Calculated properties

- RbBr2Cl4 (I-42d): r2SCAN+rVV10 heat of formation -0.75 eV per atom